According to DFT (r2SCAN), KMnP in P4/nmm has a bulk modulus of 31 GPa.
At the r2SCAN+rVV10 level, VHSe in P2_1/m shows a resistivity times mean free path along worst axis of 465 ×10⁻¹⁶ Ω m².
According to r2SCAN+U+rVV10, CsMnBr2Cl in P4/mmm has a Neel temperature of 72 K, a mean field temperature of 107 K, a Curie Weiss temperature of -145 K, a magnon bandwidth of 11 meV and a fastest magnon speed of 5.4 km/s.
According to DFT (r2SCAN), Lu3As2Se in P-3m1 has a mean Bader basin volume (Lu) of 14.9 Å³, a mean Bader basin volume (As) of 30.4 Å³ and a mean Bader basin volume (Se) of 30.6 Å³.
According to r2SCAN+rVV10, Au2O(SeO3)2 in Pba2 has a hole mass (along a) of 19 m_e and a hole mass (along c) of 39 m_e.
At the hybrid DFT (HSE06) level, NaSn2SbCl8 in P2/m shows a computed band gap of 2.66 eV.
According to r2SCAN+rVV10, C24H24MnN6O4 in P-1 has a bulk modulus of 20 GPa.
According to hybrid DFT (HSE06), PaUO4 in I41/amd has a computed band gap of 0.49 eV.